{"formula": "In4GaAs5", "sg": "Imm2", "xc": "PET-OMat-S (machine-learned potential)", "volume [Å³/atom]": 28.4}
{"formula": "AgInS2", "sg": "Pna21", "case": "(010) surface, 4.1 Å film", "xc": "PET-MAD-S 1.6+D3(BJ) (machine-learned potential)", "surface energy [J/m2]": 0.48}
{"formula": "In4ZnCdO8", "sg": "F-43m", "case": "neutral indium self-interstitial, 28 atoms/cell", "xc": "DFT (PBEsol)", "largest shift of a host atom [Å]": 1.709}
{"formula": "AlIn2As2Sb", "sg": "Imm2", "case": "(010) face, t_film = 8.7 Å", "xc": "DFT-LDA", "ionization energy [eV]": 4.87}
{"formula": "GaInZnTe4", "sg": "I-4", "xc": "DFT (PBE)", "mean electron effective mass [m_e]": 0.10}
{"formula": "antimony oxybromide", "sg": "P4/nmm", "case": "2D sheet, 1L", "xc": "PBE+D3(BJ)", "mean distance to the nearest neighbour [Å]": 2.547, "height between the outermost atoms [Å]": 5.632, "lattice constant a [Å]": 3.798}
{"formula": "PbK2P3", "sg": "R-3m", "xc": "DFT-LDA", "volume [Å³/atom]": 22.7}
{"formula": "FeNiAs4", "sg": "R-3m", "case": "(11-20) surface, 6.1 Å film", "xc": "DFT (PBEsol)", "remark": "doubtful", "surface energy [J/m2]": 0.74}
{"formula": "SnGe2", "sg": "P3m1", "xc": "WC", "remark": "doubtful: it includes the strain energy of another functional's geometry", "formation energy [eV/atom]": 0.04}
{"formula": "titanium", "sg": "P6/mmm", "case": "(0001) face, t_film = 9.3 Å", "xc": "DFT (PBEsol)", "mean distance to the nearest neighbour [Å]": 2.618, "distance between the film's outermost nuclei [Å]": 8.103, "shortest distance between two atoms [Å]": 2.606}
{"formula": "HfSeTe", "case": "phosphorus incorporated on the selenium sublattice in a sheet, with 8.33% phosphorus and +2.4% equibiaxial strain in the sheet plane", "xc": "PW91", "remark": "doubtful", "work function [eV]": 5.49}
{"formula": "SnIn5", "sg": "R32", "case": "at a (0001) biaxial strain of +2%", "xc": "DFT (PBEsol)", "density of states within about 0.4 eV of the Fermi level [states/eV per atom]": 0.485}